First-principles data

At the BEEF-vdW against the same mixture level, CaHfF6 (Fm-3m) (compare: mixture) shows an energy in BEEF-vdW above the mixture of its competing phases of -62 meV per atom.
At the BEEF-vdW against the same mixture level, N4SU5 (No. 166) (compare: mixture) shows an energy in BEEF-vdW above the mixture of its competing phases of 44 meV per atom.
At the BEEF-vdW against the same mixture level, AsLi7O10Si2 (No. 8) (compare: mixture) shows an energy in BEEF-vdW above the mixture of its competing phases of 21 meV per atom.
At the BEEF-vdW against the same mixture level, ordered FeSe1.5S0.5 (No. 6) (compare: mixture) shows an energy in BEEF-vdW above the mixture of its competing phases of 20 meV per atom.
According to BEEF-vdW against the same mixture, RhTeY (No. 216) (compare: mixture) has an energy in BEEF-vdW above the mixture of its competing phases of -31 meV per atom.